lutetium fluoride [P-3c1] by r2SCAN → volume 10.9 Å³ per atom
Hf7TeO16 [P21] by r2SCAN → energy above competing phases 19 meV/atom
Cd2Au2O7 [Imma] by HSE06 → calculated least direct gap 1.74 eV
U2ZrO4Cl8 [P-1] by r2SCAN → magnetic moment 0.00 μB per atom
Mn3FeCo4(1 0 3) surface [P4/mmm] by r2SCAN → work function 4.32 eV
BaCHF2 [P-1] by HSE06 → calculated least direct gap 4.99 eV, calculated band gap with spin-orbit coupling 4.99 eV
ScHfCuAl3 [P-3m1] by r2SCAN → shear modulus 90 GPa, Young's modulus 213 GPa
PrNi4Cd [F-43m] by r2SCAN → bulk modulus 133 GPa
TiAl2Ge(1 1 2) surface [P42/mmc] by RPBE → adsorption energy of OH by RPBE -1.20 eV, adsorption energy of Cl by RPBE -1.56 eV, adsorption energy of Cl less that of OH by RPBE -0.36 eV
LaHfN2 [R-3m] by PBEsol → shear modulus 117 GPa, Young's modulus 291 GPa
La2Lu3YMoSb2 [Pmm2] by r2SCAN → density 7.67 g/cm³, energy above competing phases 223 meV/atom, cohesive energy 4.43 eV/atom, states at Fermi level 0.66 per eV per atom
Sb2TeSe2 [Pnma] by r2SCAN+D4 → binding energy of a hydrogen-like donor 1.6 meV, orbital radius of a hydrogen-like donor 84.5 Å, static permittivity that screens a point charge 56.9
Ni12Ge4SiTe7 [R3m] by r2SCAN → volume 18.7 Å³ per atom
Zn12As7Te2 [P1] by r2SCAN → formation energy -0.26 eV per atom
HfZrSe [P4/nmm] by r2SCAN → formation energy -0.96 eV per atom
half-Heusler LuPtSb [F-43m] by r2SCAN → formation energy -1.31 eV per atom
Sr4HfTi3O12 [I41/a], (100) surface by r2SCAN → surface energy 1.26 J/m²
zinc orthoborate [R3c], start: HSE06 by GW (G0W0 from HSE06) → calculated band gap 6.08 eV
rock-salt CaSe [Fm-3m], temperature: 300, carriers: holes, doping: 19 by r2SCAN's bands with HSE06's correction to the gap (with spin-orbit coupling) → calculated band gap with spin-orbit coupling 2.82 eV; vs experiment: band gap = 3.85 eV (NaCl type, single crystal, 2 K, indirect, X conduction band to Gamma valence band)
Ni4In2RhRuO12 [R3] by r2SCAN → volume 10.5 Å³ per atom
yavapaiite-type BaMo(PO4)2(1 1 -2) surface, on: anion by r2SCAN+U → adsorption energy of H on an anion -0.76 eV
GaSn4I6Br3Cl4 [P-3] by HSE06+D3 → formation energy -0.74 eV per atom
Ba2MnO3 [C2/c] by r2SCAN+U → bulk modulus 75 GPa
ordered Ga0.25Al1.75O3(12-32) surface [R-3] by r2SCAN → surface energy 1.90 J/m²